DD-r²SCAN run on diamond cubic Si (Fd-3m, cubic), C-F pair (Cᵢ–Fᵢ), in its lowest form at each charge finished: lowest principal elastic dipole moment at charge -1 and EF = Ev (positive sign: defect expands the lattice) = -0.8 eV, P2 (principal elastic dipole components ordered P1 ≤ P2 ≤ P3, positive = expansive), q = -1, EF = E_VBM = 7.1 eV, maximum eigenvalue of the elastic dipole tensor Pij for q = -1 and EF = E_VBM (positive = expansive) = 19.6 eV
optB88-vdW//r²SCAN+rVV10 run on clean Cu(111), trimethoxy(phenyl)silane adsorbed, 1.48 nm² cell (remark: not checked against measurements) finished: non-dissociative adsorption energy (negative if bound) = -0.89 eV
transition-state theory on HSE06-D3(BJ)//r²SCAN+rVV10 run on amorphous Si3N4 with 4.3 NH2 and 4.3 NH per nm², reaction N-H* + MoCl5 → N-MoCl4* + HCl at a full inhibitor layer of hexafluoroacetylacetone (enol) (bound by Hhfac + NH2* → C5HO2F6* + NH3; 1.7 per nm²), less one molecule per cell,, 1.16 nm² cell, gas at 10 Pa (remark: not checked against measurements; its edge-sharing tetrahedra may be unusually reactive; one patch of a glass that a learned potential made; the slab has a lower form; with estimated vibrations) finished: lg(r_net / s⁻¹) per site, competing pathways excluded, T = 250 °C = 1.0, lg(r_net / s⁻¹) per site, competing pathways excluded, T = 400 °C = 0.9, lg(r_net / s⁻¹) per site, competing pathways excluded, T = 550 °C = 0.6
rev-vdW-DF2 run on IrAl(110) slab with Al/Ir termination and a NH₃ adsorbate layer, 1.02 nm² cell (remark: not checked against measurements; lies above a mixture of thinner and denser layers in rev-vdW-DF2) finished: coverage-averaged adsorption energy at 6.8/nm², per adsorbate, negative when stable = -0.39 eV
HSE06 on r²SCAN geometries run on low-density amorphous structure of InGaZnO₄ at 4.75 grams per cubic centimetre, O atom (bonded to 1 Ga and 2 Zn at 1.83 to 1.97 Å), defect-free, quenched sample 3 (remark: such values missed their lab check; a learned potential made the glass) finished: ¹⁷O C_Q = 5.44 MHz
r²SCAN+rVV10//rev-vdW-DF2 run on the reaction HCl* → Cl* + H* on Mo(110) precovered with 8.9 Cl per nm², 1.12 nm² cell (remark: the same calculation in rev-vdW-DF2 missed its lab check on clean surfaces' barriers; the layer rearranges into a higher form than its reference, and a lower one may exist; the barrier may be too high, as the path starts above the reactants' lowest state) finished: reverse reaction barrier with respect to separately adsorbed products = 1.60 eV
r²SCAN+rVV10 run on lone magnesium atom on a free-standing one-layer 1H-WSe₂ membrane with one missing Se atom in the top face, where it lands from above (remark: this method missed its lab check) finished: out-of-plane position relative to the sheet center plane = 2.03 Å
HSE06 on r²SCAN+rVV10 geometries run on polar orthorhombic (Pca21) Hf₀.₅Zr₀.₅O₂ with Lu on 3.12% of the cation sites and Ta on 3.12% of the cation sites, stress-free, one quasi-random Hf15Zr15LuTaO64 cell, uniform polarization reversal with the polar and spacer layers swapping roles (remark: not checked against measurements; may be too low, as this method's own top may lie elsewhere; another path to the same state is lower) finished: ΔEsw (switching barrier) = 44.2 meV per formula unit